First-principles data

Task: estimate the GGA-PBEsol result for Rb2CaH4 (I4/mmm) (-2% biaxial strain in the (110) plane).
Answer: hole effective mass (harmonic mean over directions) 1.282 m₀, strain energy 2.475 meV per atom and mean in-plane stress σ_∥ (positive = tensile) -0.912 GPa

Task: estimate the GGA-PBEsol result for BaSrHf2O6 (P4/mmm) (+1.5% biaxial strain in the (110) plane) (remark: doubtful).
Answer: hole effective mass (harmonic mean over directions) 1.211 m₀

Q: What does r²SCAN+D4 give for ordered AlTe0.5Se0.5 (P-6m2, No. 187) ([11-20], [0001] shear strain component = +1.5%)?
A: The hole effective mass (harmonic mean over directions) is 0.450 m₀, the strain energy is 0.134 meV per atom and the shear stress τ is 0.102 GPa.

Q: What does DFT-LDA give for Cd3Zn3S5Se (P3m1) (+1% uniaxial strain along [11-20])?
A: The hole effective mass (harmonic mean over directions) is 0.304 m₀, the strain energy is 0.446 meV per atom and the uniaxial stress σ (positive in tension) is 0.654 GPa.

Task: estimate the GGA-PBE result for ordered Zr0.5Ti0.5O2 (Pmmm, No. 47) (uniaxial [001] strain of +2%).
Answer: hole effective mass (harmonic mean over directions) 2.836 m₀, strain energy 4.712 meV per atom and uniaxial stress σ (positive in tension) 6.550 GPa

Q: What does GGA-PBEsol give for ordered Ge0.25Si0.75 (Cm, No. 8)?
A: The hole effective mass (harmonic mean over directions) is 0.184 m₀.

Task: estimate the PW91 result for In4GaAlN6 (P3m1) (remark: doubtful: the gap is so narrow that the bands may be inverted).
Answer: hole effective mass (harmonic mean over directions) 0.143 m₀

Q: What does GGA-PBEsol give for Ca2SrTi3O9 (Amm2, No. 38) (uniaxial [100] strain of -1.5%)?
A: The hole effective mass (harmonic mean over directions) is 1.217 m₀, the strain energy is 2.202 meV per atom and the uniaxial stress σ (positive in tension) is -3.905 GPa.

Q: What does GGA-PBE give for SnGe2S3 (Cm, No. 8)?
A: The hole effective mass (harmonic mean over directions) is 0.482 m₀.

Task: estimate the RPBE result for alpha-Si3N4 (P31c, No. 159) ((0001) biaxial strain, ε = +1%).
Answer: hole effective mass (harmonic mean over directions) 1.369 m₀

Task: estimate the GGA-PBEsol result for ordered ZnSe0.6Te0.4 (Imm2, No. 44) (uniaxial [001] strain of +2%).
Answer: hole effective mass (harmonic mean over directions) 0.362 m₀, strain energy 1.275 meV per atom and uniaxial stress σ (positive in tension) 0.953 GPa

Task: estimate the GGA-PBE result for ZrCoSb (F-43m) (on the lattice of ZrCoBi).
Answer: hole effective mass (harmonic mean over directions) 1.309 m₀ and maximum site-projected spin moment 0.000 Bohr magnetons